Simulation summary

bare cubic TaN(100), distorted, tetrakis(dimethylamido)hafnium adsorbed, 1.54 nm² cell
functional: rev-vdW-DF2//r²SCAN+rVV10
remark: not checked against measurements; a structure isn't fully relaxed; includes a rearrangement of the surface; its electronic state is in doubt; the ideal slab's distortion is peculiar to this cell
molecular adsorption energy (negative if bound): -3.40 eV

clean platinum (111) surface, reaction Ru(tmm)(CO)3 → C7H5O3Ru* + H* (by C-H scission; Ru(tmm)(CO)3 = tricarbonyl(trimethylenemethane)ruthenium) at a full inhibitor layer of pyridine (bound by pyridine → C5H4N* + ½ H2; 4.2 per nm²), less one molecule per cell,, slab cell with a surface area of 1.67 nm²
functional: r²SCAN+rVV10
remark: the inhibitors move aside, over an unknown barrier
reacting C-H distance at the transition state: 1.58 Å
reacting H-Pt distance at the transition state: 1.60 Å
reacting C-Pt distance at the transition state: 2.22 Å

bare Ru(0001), tetrakis(dimethylamido)hafnium adsorbed on a full inhibitor layer of benzenethiol (bound by PhSH → C6H5S* + ½ H2; 1.9 per nm²), 1.57 nm² cell
functional: transition-state theory on rev-vdW-DF2//r²SCAN+rVV10
remark: not checked against measurements; with estimated vibrations
log10 of the rate constant of molecular desorption in s⁻¹ (150 °C): 11.8

bare Cu(111), reaction [C6H6N]* + CoCp(CO)2 → C5H5* + [C6H6N]Co(CO)2 (CoCp(CO)2 = dicarbonyl(cyclopentadienyl)cobalt) at a full inhibitor layer of aniline (bound by aniline → C6H6N* + ½ H2; 5.4 per nm²), 1.48 nm² cell, gas at 10 Pa
functional: transition-state theory on r²SCAN+rVV10
remark: not checked against measurements; from a constrained structure, not a true saddle; the final products' energy is unknown; the top may be a constrained point on the way into the layer; with estimated vibrations
log10 of the net rate per site in s⁻¹, ignoring competing reactions (150 °C): -73.0
log10 of the net rate per site in s⁻¹, ignoring competing reactions (250 °C): -59.2
log10 of the net rate per site in s⁻¹, ignoring competing reactions (350 °C): -49.9

hydroxylated monoclinic ZrO2(-111), with 4.5 bridging OH per nm², carrying the product of Ru(C6H6)(chd) → Ru(C6H6)* + chd, H2 adsorbed, supercell area 1.33 nm², p_gas = 10 Pa
functional: transition-state theory on ωB97M-V//r²SCAN+rVV10
remark: not checked against measurements
log10 of the equilibrium fractional coverage by the intact molecule, ignoring reactions (250 °C): -7.9

bare (100) face of TiN, HfCl4 adsorbed on a full inhibitor layer of acetic acid (bound by AcOH → C2H3O2* + ½ H2; 5.6 per nm²), less one molecule per cell,, slab cell with a surface area of 1.78 nm²
functional: r²SCAN+rVV10
remark: not checked against measurements
molecular adsorption energy (negative if bound): -2.22 eV

clean molybdenum (110) surface, reaction [C6H17N2Si]* + Mo(MeCp)(CO)2(NO) → [C6H17N2Si]Mo(MeCp)(CO)(NO)* + CO (Mo(MeCp)(CO)2(NO) = dicarbonyl(methylcyclopentadienyl)(nitrosyl)molybdenum) at a full inhibitor layer of bis(dimethylamino)dimethylsilane (bound by SiMe2(NMe2)2 → SiC6H17N2* + ½ H2; 2.0 per nm²), supercell area 1.54 nm², p_gas = 10 Pa
functional: transition-state theory on optB88-vdW//r²SCAN+rVV10
remark: not checked against measurements; an unconfirmed saddle; with estimated vibrations
log10 of the rate constant of the reaction from the adsorbed state in s⁻¹ (250 °C): -11.0

amorphous Al2O3 with 7.2 OH per nm², reaction C8H11O3Si* + H2 → C8H12O3Si + H* at a full inhibitor layer of trimethoxy(phenyl)silane (bound by SiPh(OMe)3 + H* → SiC8H11O2* + CH4O; 1.8 per nm²), 1.11 nm² cell, gas at 10 Pa
functional: transition-state theory on HSE06-D3(BJ)//r²SCAN+rVV10
remark: r2SCAN+rVV10 missed its lab check on layers' densities and losses; crowded by its periodic images; one patch of a glass that a learned potential made; other bonds change too; the slab has a lower form; with estimated vibrations
log10 of the net rate per site in s⁻¹, ignoring competing reactions (150 °C): -26.4
log10 of the net rate per site in s⁻¹, ignoring competing reactions (250 °C): -19.6
log10 of the net rate per site in s⁻¹, ignoring competing reactions (350 °C): -15.0
log10 of the net rate per site in s⁻¹, ignoring competing reactions (450 °C): -11.7

amorphous HfO₂ with 6.7×10¹⁴ OH/cm², reaction C2H5S2* + H* → ethanedithiol at a full inhibitor layer of 1,2-ethanedithiol (bound by ethanedithiol + OH* → C2H5S2* + H2O; 3.3 per nm²), slab cell with a surface area of 1.19 nm²
functional: transition-state theory on ωB97M-V//r²SCAN+rVV10
remark: r2SCAN+rVV10 missed its lab check on layers' densities and losses; one patch of a glass that a learned potential made
Arrhenius activation energy of the forward reaction (250 °C): 0.81 eV
log10 of the rate constant of the forward reaction in s⁻¹ (250 °C): 5.9
log10 of the reverse rate constant in s⁻¹ (250 °C): 10.1
Arrhenius activation energy of desorption of the gaseous product (250 °C): 1.14 eV
log10 of the rate constant of desorption of the gaseous product in s⁻¹ (250 °C): 6.1

a-Si₃N₄ with 4.3 NH₂/nm² and 4.3 NH/nm², reaction N-H* + Mn(iPr-amd)2 → N-Mn(iPr-amd)* + HiPr-amd (Mn(iPr-amd)2 = bis(N,N'-diisopropylacetamidinato)manganese), slab cell with a surface area of 2.33 nm²
functional: rev-vdW-DF2//r²SCAN+rVV10
remark: not checked against measurements; its edge-sharing tetrahedra may be unusually reactive; one patch of a glass that a learned potential made; the slab has a lower form
reaction energy (from the separated reactants to the adsorbed products): -1.07 eV
reaction energy (from the separated reactants to the separated products): 0.11 eV
reaction energy (from the separated reactants to the separated products, with the surface annealed): 0.01 eV
desorption energy of the gaseous product: 1.17 eV

Si(100)-(2×1), with one NH2 and one H on each dimer, and every NH2 on the same side of the row, reaction Ru(tmm)(CO)3 → Ru(tmm)(CO)2* + CO (Ru(tmm)(CO)3 = tricarbonyl(trimethylenemethane)ruthenium) at a full inhibitor layer of butanethiol (bound by BuSH + NH2* → C4H9S* + NH3; 3.4 per nm²), less one molecule per cell,, 1.18 nm² cell, gas at 10 Pa
functional: transition-state theory on r²SCAN+rVV10
remark: not checked against measurements; an unconfirmed saddle; with estimated vibrations
log10 of the prefactor of the reaction from the adsorbed state in s⁻¹ (250 °C): 13.7
log10 of the rate constant of the reaction from the adsorbed state in s⁻¹ (250 °C): -4.8

hydroxylated hexagonal La2O3(0001), with 10.0 OH per nm², reaction O-H* + MoCl5 → O-MoCl4* + HCl at a full inhibitor layer of aniline (bound by aniline + OH* → C6H6N* + H2O; 3.3 per nm²), less one molecule per cell,, 1.20 nm² cell, gas at 10 Pa
functional: transition-state theory on optB88-vdW//r²SCAN+rVV10
remark: not checked against measurements; from a constrained structure, not a true saddle; the slab has a lower form; the surface has many forms, and lower ones may exist; the true top may be higher; with estimated vibrations
log10 of the reaction probability per collision (400 °C): 0.0